| crystal | system | experimental value | method | theoretical widest DOS gap near the Fermi level E_F [eV] | theoretical HOMO-LUMO gap [eV] |
|---|---|---|---|---|---|
| cassiterite (tin dioxide) | tin-site palladium, 12.5% Pd substitution | SnO2 (P42/mnm): band gap 3.5 eV (n-type electrode) | hybrid DFT (HSE06) | 2.807 | 2.807 |